Relaxed structures from a DFT study of Ti on B's site at the coherent twin boundary on (111) in BAs (F-43m); a rotation twin

They can include metastable forms, forms that only their symmetry keeps from distorting, and reference structures, such as a clean host or a free molecule. Many lattices were held, and may come from another functional. Learned potentials proposed many of the starting structures, and made any amorphous part.

A periodic cell with the fault and a point defect at one site (144 As, 143 B and 1 Ti atoms, charge +1), relaxed in r2SCAN:
288
Lattice="10.1538 -5.8623 0 0 11.7246 0 0 0 33.2042" pbc="T T T"
As 5.061 -2.901 2.012
As 8.458 -2.903 2.026
As -0.001 0.021 2.03
As 3.387 0.026 2.025
As 6.769 0.023 2.033
As 1.694 2.959 2.026
As 5.091 2.961 2.012
As 8.463 2.953 2.029
As -0.001 5.892 2.041
As 3.383 5.886 2.033
As 6.765 5.888 2.024
As 1.69 8.815 2.029
B 6.748 -3.872 2.683
B 1.695 -0.956 2.714
B 5.076 -0.953 2.721
B 8.462 -0.951 2.726
B -0.001 1.978 2.713
B 3.405 1.99 2.683
B 6.773 1.978 2.721
B 1.691 4.912 2.726
B 5.077 4.909 2.721
B 8.457 4.906 2.714
B 3.38 7.84 2.721
B 0 7.851 2.736
As 6.728 -3.863 4.735
As 3.425 1.999 4.735
As 1.7 -0.962 4.784
As 5.076 -0.954 4.796
As 8.463 -0.948 4.799
As 0 1.98 4.782
As 6.779 1.975 4.795
As 1.69 4.914 4.799
As 5.077 4.908 4.796
As 8.454 4.901 4.784
As 3.374 7.837 4.795
As -0.001 7.865 4.818
B 8.407 -4.848 5.375
B 1.746 1.014 5.375
B 3.388 -1.937 5.495
B 6.77 -1.929 5.484
B 5.091 0.999 5.484
B 8.471 1.007 5.501
B 0 3.927 5.479
B 3.383 3.933 5.484
B 6.765 3.926 5.494
B 1.682 6.87 5.501
B 5.063 6.861 5.484
B 0 9.833 5.529
As 2.004 1.02 7.391
As 8.149 6.882 7.391
As -0.001 3.912 7.547
As 3.392 -1.956 7.572
As 6.765 -1.929 7.563
As 5.149 0.986 7.564
As 8.491 1.014 7.574
As 3.388 3.933 7.563
As 6.762 3.906 7.572
As 5.005 6.849 7.564
As 1.663 6.876 7.574
As 0.001 9.952 7.632
B 5.078 -2.93 8.271
B 8.447 -2.932 8.252
B 3.51 -0.018 8.271
B 6.818 0.022 8.271
B 1.707 2.931 8.252
B 5.076 2.932 8.27
B 8.49 2.985 8.283
B 6.643 5.844 8.272
B 0 5.873 8.274
B 3.335 5.884 8.271
B 1.665 8.846 8.283
Ti 0 0.815 8.551
As 8.463 -2.956 10.369
As 3.399 -0.018 10.369
As 6.777 -0.02 10.367
As 1.692 2.906 10.369
As 5.083 2.911 10.367
As 8.456 2.902 10.381
As 0 5.849 10.368
As 3.378 5.842 10.367
As 6.755 5.844 10.369
As 1.7 8.764 10.381
As 5.072 8.772 10.368
As 0.001 11.574 10.689
B 6.759 -1.978 11.066
B 1.715 0.951 11.115
B 5.084 0.958 11.073
B 8.459 0.951 11.075
B 0 3.894 11.059
B 3.396 3.884 11.066
B 6.769 3.889 11.071
B 1.695 6.813 11.075
B 5.07 6.82 11.073
B 8.439 6.813 11.116
B 3.386 9.752 11.071
B 0 9.63 11.177
As 6.769 -1.975 13.141
As 5.083 0.959 13.144
As 8.462 0.953 13.148
As 0.001 3.889 13.138
As 3.386 3.887 13.141
As 6.768 3.89 13.143
As 1.694 6.815 13.148
As 5.073 6.821 13.144
As 3.388 9.753 13.143
As 1.711 0.965 13.181
As 8.444 6.828 13.181
As 0.001 9.703 13.218
B 5.078 -0.994 13.831
B 8.46 -1 13.83
B 0.001 1.939 13.838
B 3.4 1.941 13.849
B 6.772 1.935 13.833
B 1.694 4.863 13.83
B 5.077 4.868 13.831
B 8.457 4.859 13.846
B 3.384 7.798 13.833
B 6.755 7.803 13.849
B 1.698 10.721 13.846
B 0.001 7.762 13.875
As 5.079 -0.994 15.905
As 8.462 -0.997 15.905
As 0.001 1.939 15.911
As 3.392 1.94 15.916
As 6.771 1.938 15.906
As 1.693 4.865 15.905
As 5.076 4.869 15.905
As 8.459 4.867 15.916
As 0.001 7.782 15.931
As 3.385 7.8 15.906
As 6.763 7.802 15.916
As 1.697 10.729 15.916
B 8.46 -2.948 16.597
B 3.389 -0.015 16.598
B 6.771 -0.016 16.592
B 1.695 2.915 16.596
B 5.082 2.917 16.599
B 8.462 2.911 16.6
B 0.001 5.834 16.606
B 3.385 5.846 16.592
B 6.766 5.847 16.598
B 1.693 8.773 16.6
B 5.073 8.78 16.599
B 0.001 11.708 16.595
As 8.462 -2.944 18.668
As 3.387 -0.012 18.668
As 6.77 -0.012 18.664
As 1.694 2.919 18.667
As 5.08 2.92 18.668
As 8.462 2.918 18.67
As 0.001 5.843 18.673
As 3.385 5.85 18.664
As 6.768 5.85 18.668
As 1.694 8.78 18.669
As 5.076 8.783 18.668
As 0.001 11.712 18.666
B 6.769 -1.965 19.353
B 1.694 0.965 19.353
B 5.079 0.966 19.354
B 8.462 0.963 19.354
B 0.001 3.893 19.358
B 3.386 3.897 19.353
B 6.77 3.897 19.356
B 1.693 6.826 19.354
B 5.076 6.828 19.354
B 8.461 6.827 19.353
B 0.001 9.758 19.354
B 3.385 9.759 19.356
As 6.77 -1.96 21.423
As 1.693 0.97 21.424
As 5.078 0.971 21.424
As 8.462 0.97 21.424
As 0.001 3.9 21.426
As 3.385 3.902 21.423
As 6.77 3.902 21.425
As 1.693 6.832 21.424
As 5.077 6.833 21.424
As 8.462 6.832 21.424
As 0.001 9.764 21.424
As 3.385 9.764 21.425
B 5.077 -0.983 22.111
B 8.462 -0.984 22.111
B 0 1.947 22.112
B 3.385 1.949 22.11
B 6.77 1.948 22.111
B 1.693 4.879 22.111
B 5.077 4.88 22.111
B 8.462 4.879 22.111
B 0 7.81 22.11
B 3.385 7.811 22.111
B 6.77 7.811 22.11
B 1.693 10.742 22.111
As 6.769 -3.908 24.179
As 1.692 -0.977 24.179
As 5.077 -0.977 24.179
As 8.462 -0.977 24.179
As 0 1.954 24.18
As 3.385 1.954 24.179
As 6.77 1.954 24.18
As 1.693 4.885 24.179
As 5.077 4.886 24.179
As 8.462 4.886 24.179
As 0 7.816 24.179
As 3.385 7.817 24.18
B 5.077 -2.93 24.868
B 8.462 -2.93 24.868
B 0 0.001 24.868
B 3.385 0.001 24.868
B 6.769 0.001 24.868
B 1.692 2.932 24.868
B 5.077 2.932 24.868
B 8.462 2.932 24.867
B 0 5.863 24.868
B 3.385 5.863 24.868
B 6.769 5.863 24.868
B 1.692 8.795 24.868
As 5.076 -2.924 26.959
As 8.461 -2.924 26.959
As 0 0.008 26.958
As 3.384 0.008 26.958
As 6.769 0.007 26.958
As 1.692 2.939 26.959
As 5.077 2.938 26.959
As 8.461 2.939 26.958
As -0.001 5.87 26.958
As 3.384 5.869 26.958
As 6.769 5.87 26.958
As 1.691 8.801 26.959
B 6.769 -3.9 27.652
B 1.691 -0.968 27.651
B 5.077 -0.969 27.651
B 8.461 -0.969 27.651
B 0 1.963 27.652
B 3.384 1.962 27.652
B 6.769 1.962 27.651
B 1.692 4.894 27.651
B 5.077 4.894 27.651
B 8.462 4.894 27.65
B 0 7.825 27.652
B 3.384 7.824 27.651
As 6.768 -3.895 29.718
As 1.69 -0.963 29.716
As 5.076 -0.964 29.716
As 8.461 -0.964 29.717
As -0.001 1.968 29.719
As 3.384 1.967 29.718
As 6.77 1.967 29.716
As 1.691 4.898 29.717
As 5.076 4.898 29.716
As 8.462 4.899 29.716
As -0.001 7.829 29.718
As 3.382 7.829 29.716
B 8.461 -4.871 30.406
B 3.382 -1.939 30.401
B 6.768 -1.94 30.405
B 1.692 0.992 30.406
B 5.078 0.991 30.404
B 8.461 0.99 30.406
B -0.001 3.924 30.406
B 3.384 3.923 30.405
B 6.771 3.923 30.401
B 1.691 6.853 30.406
B 5.075 6.853 30.404
B -0.001 9.785 30.405
As 8.461 -4.865 32.476
As 3.379 -1.933 32.467
As 6.766 -1.934 32.474
As 1.691 0.997 32.476
As 5.078 0.996 32.473
As 8.461 0.996 32.476
As -0.001 3.931 32.476
As 3.386 3.928 32.474
As 6.773 3.929 32.467
As 1.691 6.858 32.476
As 5.074 6.859 32.473
As -0.001 9.789 32.474
B 5.068 -2.908 33.153
B 8.461 -2.909 33.161
B -0.001 0.019 33.164
B 3.385 0.019 33.16
B 6.769 0.02 33.166
B 1.692 2.953 33.161
B 5.084 2.955 33.153
B 8.462 2.95 33.162
B -0.001 5.885 33.17
B 3.384 5.882 33.166
B 6.767 5.882 33.16
B 1.691 8.813 33.162

A periodic cell with the fault and a point defect at one site (144 As, 143 B and 1 Ti atoms, charge +1), relaxed in r2SCAN:
288
Lattice="10.1538 -5.8623 0 0 11.7246 0 0 0 33.2042" pbc="T T T"
As 5.071 -2.928 2.047
As 10.153 -0.006 2.047
As 5.081 2.934 2.047
As 10.153 -5.862 2.058
As 8.459 -2.931 2.056
As 3.384 0.001 2.055
As 6.768 0 2.051
As 1.692 2.931 2.055
As 8.461 2.931 2.056
As 3.383 5.862 2.051
As 6.768 5.863 2.056
As 1.69 8.793 2.056
B 6.761 -3.904 2.736
B 5.075 -0.976 2.744
B 8.461 -0.978 2.744
B 3.391 1.958 2.736
B 6.769 1.955 2.744
B 1.691 4.884 2.744
B 5.077 4.886 2.744
B -0.001 7.809 2.736
B 3.383 7.817 2.744
B 1.686 -0.974 2.751
B -0.001 1.948 2.751
B 8.466 4.889 2.751
As 6.746 -3.895 4.801
As 1.71 -0.988 4.839
As 5.078 -0.975 4.814
As 8.459 -0.977 4.814
As -0.001 1.975 4.839
As 3.407 1.967 4.801
As 6.77 1.952 4.814
As 1.695 4.885 4.814
As 5.075 4.888 4.815
As 8.444 4.875 4.84
As 0 7.79 4.801
As 3.383 7.814 4.814
B 8.422 -4.862 5.521
B 3.399 -1.962 5.523
B 6.766 -1.946 5.514
B 1.732 1 5.521
B 5.085 0.976 5.514
B 8.456 0.97 5.514
B 0 3.925 5.523
B 3.388 3.916 5.514
B 6.755 3.9 5.523
B 1.698 6.833 5.514
B 5.068 6.838 5.514
B 0 9.725 5.521
Ti 0.001 0 7.287
As 8.161 -4.712 7.604
As 3.393 -1.959 7.589
As 6.732 -1.909 7.586
As 8.442 0.923 7.587
As 5.134 0.987 7.587
As 1.994 1.151 7.603
As 0 3.917 7.589
As 6.761 3.903 7.589
As 3.422 3.952 7.587
As 1.713 6.785 7.586
As 5.02 6.85 7.587
As 0 9.423 7.604
B 5.076 -2.93 8.288
B 8.417 -2.826 8.307
B 3.498 -0.014 8.307
B 6.77 0 8.293
B 8.392 2.84 8.307
B 5.079 2.932 8.288
B 1.737 3.036 8.307
B 6.656 5.848 8.307
B 0.001 5.86 8.288
B 3.385 5.862 8.293
B 1.762 8.702 8.307
As 0.001 0 10.179
As 5.079 -2.932 10.381
As 8.455 -2.921 10.386
As 3.398 0.001 10.385
As 6.77 0 10.382
As 1.701 2.941 10.385
As 5.076 2.93 10.381
As 8.457 2.92 10.386
As 0.001 5.863 10.381
As 3.385 5.862 10.382
As 6.757 5.863 10.385
As 1.698 8.782 10.386
B 8.485 -4.899 11.019
B 1.67 0.963 11.019
B 0.001 9.797 11.02
B 3.389 -1.956 11.071
B 6.766 -1.951 11.079
B 5.082 0.979 11.079
B 8.461 0.972 11.079
B 0.001 3.912 11.071
B 3.389 3.911 11.079
B 6.766 3.906 11.071
B 1.693 6.834 11.079
B 5.073 6.841 11.079
As 8.472 -4.891 13.106
As 3.385 -1.954 13.14
As 6.769 -1.954 13.144
As 1.684 0.971 13.105
As 5.079 0.978 13.144
As 8.463 0.976 13.144
As 0.001 3.907 13.14
As 3.387 3.908 13.144
As 6.771 3.908 13.14
As 1.693 6.838 13.144
As 5.077 6.84 13.144
As 0.001 9.781 13.106
B 6.778 -3.913 13.815
B 1.689 -0.975 13.812
B 5.077 -0.977 13.829
B 8.462 -0.978 13.829
B 0.001 1.949 13.812
B 3.378 1.949 13.815
B 6.771 1.954 13.829
B 1.693 4.884 13.829
B 5.078 4.885 13.829
B 8.466 4.887 13.812
B 0.001 7.825 13.815
B 3.385 7.817 13.829
As 6.775 -3.911 15.891
As 1.691 -0.976 15.889
As 5.077 -0.977 15.899
As 8.463 -0.977 15.899
As 0.001 1.952 15.889
As 3.381 1.951 15.891
As 6.771 1.955 15.899
As 1.693 4.885 15.9
As 5.079 4.885 15.899
As 8.465 4.887 15.889
As 0.001 7.822 15.891
As 3.386 7.817 15.899
B 5.081 -2.933 16.583
B 8.464 -2.933 16.583
B 0.001 0 16.582
B 3.383 -0.001 16.583
B 6.77 0 16.586
B 1.691 2.929 16.583
B 5.075 2.929 16.583
B 8.463 2.934 16.583
B 0.001 5.866 16.583
B 3.386 5.862 16.586
B 6.773 5.862 16.583
B 1.693 8.796 16.583
As 5.079 -2.932 18.656
As 8.463 -2.932 18.657
As 0.001 0 18.656
As 3.384 0 18.657
As 6.77 0 18.659
As 1.692 2.931 18.657
As 5.076 2.931 18.657
As 8.463 2.933 18.656
As 0.001 5.865 18.657
As 3.385 5.863 18.659
As 6.771 5.862 18.656
As 1.693 8.795 18.656
B 8.463 -4.885 19.347
B 3.386 -1.954 19.345
B 6.771 -1.954 19.346
B 1.692 0.977 19.347
B 5.077 0.977 19.346
B 8.462 0.978 19.346
B 0 3.909 19.345
B 3.384 3.908 19.347
B 6.769 3.908 19.345
B 1.693 6.841 19.346
B 5.078 6.839 19.346
B 0.001 9.772 19.347
As 8.462 -4.885 21.42
As 3.385 -1.954 21.418
As 6.77 -1.954 21.419
As 1.692 0.978 21.42
As 5.076 0.978 21.419
As 8.462 0.978 21.419
As 0 3.909 21.419
As 3.384 3.908 21.42
As 6.769 3.909 21.418
As 1.692 6.841 21.419
As 5.078 6.84 21.419
As 0 9.771 21.419
B 6.769 -3.908 22.109
B 1.692 -0.977 22.109
B 5.077 -0.977 22.109
B 8.462 -0.976 22.109
B 0 1.955 22.109
B 3.384 1.954 22.109
B 6.769 1.955 22.109
B 1.692 4.886 22.109
B 5.077 4.886 22.109
B 8.461 4.886 22.109
B 0 7.817 22.109
B 3.385 7.817 22.109
As 6.769 -3.908 24.181
As 1.692 -0.976 24.18
As 5.076 -0.976 24.18
As 8.461 -0.976 24.18
As -0.001 1.955 24.18
As 3.384 1.955 24.181
As 6.769 1.955 24.18
As 1.692 4.886 24.18
As 5.076 4.886 24.18
As 8.461 4.886 24.18
As -0.001 7.817 24.181
As 3.384 7.817 24.18
B 5.076 -2.931 24.871
B 8.461 -2.93 24.872
B -0.001 0.001 24.871
B 3.384 0 24.872
B 6.768 0.001 24.871
B 1.691 2.932 24.872
B 5.076 2.932 24.872
B 8.461 2.932 24.872
B -0.001 5.863 24.872
B 3.384 5.863 24.871
B 6.768 5.863 24.872
B 1.692 8.794 24.872
As 10.153 -5.862 26.965
As 5.076 -2.931 26.965
As 8.46 -2.931 26.966
As 3.383 0.001 26.966
As 6.768 0.001 26.965
As 10.152 0.001 26.966
As 1.691 2.932 26.966
As 5.076 2.932 26.966
As 8.46 2.932 26.966
As 3.383 5.863 26.965
As 6.768 5.863 26.966
As 1.691 8.794 26.966
B 6.768 -3.907 27.661
B 10.153 -3.908 27.661
B 1.691 -0.976 27.661
B 5.076 -0.976 27.661
B 8.46 -0.976 27.661
B 3.383 1.955 27.661
B 6.768 1.955 27.661
B 10.153 1.955 27.661
B 1.691 4.886 27.661
B 5.076 4.886 27.661
B 8.461 4.886 27.661
B 3.384 7.817 27.661
As 6.768 -3.908 29.73
As 10.152 -3.908 29.729
As 1.691 -0.977 29.729
As 5.076 -0.977 29.73
As 8.46 -0.976 29.73
As 3.383 1.954 29.73
As 6.767 1.954 29.73
As 10.152 1.955 29.73
As 1.691 4.886 29.73
As 5.075 4.885 29.73
As 8.46 4.886 29.729
As 3.384 7.817 29.73
B 8.461 -4.885 30.421
B 3.383 -1.953 30.419
B 6.769 -1.954 30.421
B 10.152 -1.954 30.42
B 1.69 0.977 30.421
B 5.075 0.977 30.421
B 8.46 0.979 30.421
B 3.382 3.908 30.421
B 6.768 3.909 30.42
B 10.153 3.909 30.421
B 1.691 6.841 30.421
B 5.076 6.839 30.421
As 8.461 -4.885 32.493
As 3.382 -1.954 32.491
As 6.768 -1.954 32.493
As 10.152 -1.955 32.491
As 1.69 0.977 32.493
As 5.075 0.977 32.493
As 8.46 0.978 32.494
As 3.382 3.908 32.493
As 6.768 3.909 32.491
As 10.152 3.909 32.493
As 1.691 6.84 32.494
As 5.076 6.839 32.494
B 10.153 -5.862 33.186
B 5.074 -2.93 33.181
B 8.462 -2.932 33.185
B 3.381 -0.001 33.185
B 6.768 0 33.184
B 10.152 -0.001 33.181
B 1.689 2.93 33.185
B 5.077 2.932 33.181
B 8.46 2.934 33.185
B 3.383 5.863 33.184
B 6.77 5.861 33.185
B 1.691 8.797 33.185

A periodic cell with the fault and a point defect at one site (144 As, 143 B and 1 Ti atoms, charge +1), relaxed in r2SCAN:
288
Lattice="10.1538 -5.8623 0 0 11.7246 0 0 0 33.2042" pbc="T T T"
As 8.443 -2.937 2.027
As 3.37 -0.006 2.032
As 6.754 -0.007 2.036
As 10.141 -0.024 2.015
As 1.68 2.922 2.032
As 5.057 2.92 2.044
As 8.444 2.918 2.029
As 3.371 5.854 2.036
As 6.749 5.855 2.029
As 10.141 5.856 2.033
As 1.678 8.781 2.027
As 5.049 8.795 2.015
B 10.14 -3.912 2.717
B 5.06 -0.981 2.724
B 8.447 -0.986 2.724
B 3.36 1.941 2.739
B 6.752 1.946 2.729
B 10.139 1.922 2.686
B 1.68 4.873 2.724
B 5.06 4.875 2.729
B 8.446 4.877 2.716
B 3.369 7.809 2.724
B 6.733 7.821 2.686
B 1.682 10.738 2.717
As 10.14 1.899 4.738
As 6.714 7.833 4.738
As 10.141 -3.906 4.787
As 5.058 -0.976 4.798
As 8.446 -0.986 4.799
As 3.347 1.933 4.822
As 6.748 1.944 4.802
As 1.683 4.869 4.798
As 5.057 4.873 4.802
As 8.444 4.876 4.785
As 3.369 7.809 4.799
As 1.687 10.737 4.787
B 8.407 -4.853 5.379
B 0 9.708 5.379
B 10.141 -1.957 5.498
B 6.748 -1.949 5.487
B 1.642 0.949 5.533
B 5.05 0.974 5.504
B 8.444 0.969 5.487
B 3.368 3.888 5.504
B 6.758 3.902 5.481
B 1.686 6.819 5.487
B 5.061 6.829 5.487
B 3.375 9.762 5.498
As 8.271 -4.634 7.395
As 0.122 9.481 7.395
As 6.768 3.908 7.549
As 3.393 -1.958 7.575
As 6.728 -1.892 7.568
As 1.538 0.889 7.636
As 5.034 0.987 7.577
As 8.447 0.964 7.566
As 0 3.919 7.575
As 3.371 3.867 7.577
As 1.725 6.774 7.568
As 5.057 6.834 7.566
B 5.08 -2.929 8.274
B 8.417 -2.81 8.274
B 3.328 0 8.286
B 6.729 0.035 8.274
B 1.663 2.884 8.286
B 5.07 2.928 8.277
B 8.473 2.922 8.255
B 3.394 5.812 8.274
B 0.003 5.865 8.274
B 6.766 5.878 8.255
B 1.775 8.695 8.274
Ti 9.45 5.457 8.555
As 5.095 -2.913 10.37
As 8.472 -2.907 10.372
As 3.416 0.01 10.384
As 6.787 0.019 10.371
As 5.09 2.939 10.371
As 8.486 2.947 10.372
As 1.716 2.954 10.384
As 0.024 5.869 10.37
As 3.409 5.869 10.371
As 6.794 5.876 10.372
As 1.717 8.791 10.372
As 0.133 0.078 10.693
B 8.475 -4.85 11.118
B 3.403 -1.944 11.075
B 6.784 -1.936 11.076
B 5.103 0.99 11.078
B 8.491 0.982 11.069
B 0.017 3.92 11.075
B 3.408 3.926 11.078
B 6.784 3.917 11.062
B 1.715 6.845 11.076
B 5.096 6.864 11.069
B 0.037 9.766 11.118
B 1.817 1.05 11.18
As 3.403 -1.946 13.146
As 6.784 -1.939 13.147
As 8.482 0.988 13.144
As 0.016 3.921 13.146
As 6.788 3.919 13.141
As 1.712 6.845 13.147
As 5.096 6.852 13.144
As 8.464 -4.862 13.184
As 1.753 1.013 13.221
As 5.1 0.991 13.151
As 3.407 3.922 13.151
As 0.021 9.762 13.184
B 1.718 -0.967 13.849
B 5.093 -0.964 13.836
B 8.478 -0.966 13.834
B 0.022 1.972 13.849
B 6.791 1.965 13.833
B 1.711 4.894 13.836
B 5.097 4.899 13.833
B 8.476 4.894 13.841
B 3.402 7.826 13.834
B 6.775 -3.887 13.853
B 3.433 1.982 13.878
B 0.021 7.811 13.853
As 6.779 -3.894 15.919
As 1.711 -0.97 15.919
As 5.092 -0.967 15.909
As 8.477 -0.966 15.908
As 0.016 1.968 15.919
As 3.416 1.972 15.935
As 6.788 1.965 15.908
As 1.708 4.894 15.909
As 5.096 4.897 15.908
As 8.476 4.894 15.913
As 0.017 7.819 15.919
As 3.401 7.825 15.908
B 5.088 -2.919 16.602
B 8.475 -2.919 16.601
B 0.015 0.009 16.598
B 3.403 0.011 16.603
B 6.784 0.01 16.595
B 1.711 2.943 16.603
B 5.103 2.947 16.609
B 8.478 2.939 16.599
B 0.015 5.867 16.602
B 3.401 5.871 16.595
B 6.784 5.874 16.599
B 1.709 8.799 16.601
As 5.087 -2.923 18.671
As 8.473 -2.922 18.671
As 0.012 0.007 18.669
As 3.398 0.007 18.672
As 6.781 0.008 18.667
As 1.705 2.94 18.672
As 5.095 2.942 18.675
As 8.474 2.938 18.67
As 0.012 5.867 18.671
As 3.397 5.869 18.667
As 6.782 5.87 18.67
As 1.706 8.799 18.671
B 8.473 -4.878 19.356
B 3.395 -1.947 19.359
B 6.779 -1.946 19.356
B 1.704 0.984 19.356
B 5.09 0.985 19.357
B 8.473 0.983 19.356
B 0.011 3.915 19.359
B 3.398 3.916 19.357
B 6.784 3.917 19.361
B 1.704 6.845 19.356
B 5.088 6.847 19.356
B 0.012 9.777 19.356
As 8.47 -4.88 21.426
As 3.392 -1.949 21.428
As 6.777 -1.949 21.426
As 1.7 0.982 21.426
As 5.086 0.982 21.427
As 8.47 0.982 21.426
As 0.008 3.913 21.428
As 3.393 3.914 21.427
As 6.779 3.914 21.429
As 1.701 6.843 21.426
As 5.085 6.844 21.426
As 0.008 9.775 21.426
B 6.776 -3.904 22.113
B 1.699 -0.973 22.114
B 5.084 -0.973 22.114
B 8.468 -0.973 22.114
B 0.007 1.958 22.114
B 3.392 1.959 22.113
B 6.777 1.959 22.114
B 1.7 4.889 22.114
B 5.085 4.89 22.114
B 8.47 4.89 22.114
B 0.007 7.82 22.113
B 3.392 7.82 22.114
As 6.773 -3.906 24.181
As 1.696 -0.975 24.182
As 5.081 -0.975 24.182
As 8.465 -0.975 24.182
As 0.004 1.956 24.182
As 3.389 1.956 24.181
As 6.773 1.956 24.182
As 1.696 4.887 24.182
As 5.081 4.888 24.182
As 8.466 4.888 24.182
As 0.004 7.818 24.181
As 3.388 7.818 24.182
B 5.08 -2.929 24.87
B 8.464 -2.93 24.87
B 0.003 0.001 24.87
B 3.387 0.002 24.87
B 6.772 0.002 24.87
B 1.695 2.932 24.87
B 5.08 2.933 24.87
B 8.465 2.933 24.87
B 0.003 5.864 24.87
B 3.388 5.864 24.87
B 6.772 5.864 24.87
B 1.695 8.795 24.87
As 8.46 -2.932 26.961
As 3.383 -0.001 26.961
As 6.768 -0.001 26.961
As 10.152 -0.001 26.961
As 1.691 2.93 26.961
As 5.075 2.93 26.961
As 8.46 2.93 26.961
As 3.383 5.861 26.961
As 6.768 5.861 26.961
As 10.152 5.861 26.96
As 1.69 8.792 26.961
As 5.075 8.793 26.961
B 10.152 -3.91 27.653
B 5.075 -0.978 27.654
B 8.459 -0.978 27.653
B 3.383 1.953 27.654
B 6.767 1.953 27.654
B 10.152 1.953 27.655
B 1.691 4.884 27.654
B 5.075 4.884 27.654
B 8.459 4.884 27.655
B 3.382 7.815 27.653
B 6.767 7.815 27.655
B 1.689 10.747 27.653
As 10.148 -3.913 29.718
As 5.071 -0.98 29.719
As 8.456 -0.981 29.719
As 3.379 1.951 29.721
As 6.763 1.95 29.72
As 10.148 1.95 29.721
As 1.687 4.881 29.719
As 5.071 4.882 29.72
As 8.455 4.881 29.721
As 3.378 7.813 29.719
As 6.763 7.813 29.721
As 1.685 10.745 29.718
B 6.762 -1.957 30.407
B 10.148 -1.961 30.404
B 1.686 0.973 30.407
B 5.071 0.974 30.409
B 8.455 0.973 30.408
B 3.379 3.904 30.409
B 6.761 3.903 30.409
B 10.147 3.904 30.409
B 1.686 6.835 30.407
B 5.07 6.835 30.407
B 8.455 6.835 30.409
B 3.376 9.768 30.404
As 6.757 -1.958 32.476
As 10.144 -1.965 32.47
As 1.682 0.971 32.477
As 5.066 0.972 32.479
As 8.451 0.969 32.476
As 3.374 3.902 32.479
As 6.755 3.9 32.479
As 10.142 3.902 32.478
As 1.682 6.831 32.476
As 5.064 6.834 32.476
As 8.45 6.833 32.478
As 3.37 9.767 32.47
B 8.45 -2.936 33.162
B 3.373 -0.005 33.165
B 6.758 -0.006 33.169
B 10.143 -0.015 33.155
B 1.682 2.924 33.165
B 5.063 2.923 33.173
B 8.448 2.924 33.165
B 3.374 5.856 33.168
B 6.756 5.855 33.165
B 10.143 5.856 33.167
B 1.682 8.786 33.162
B 5.058 8.792 33.155
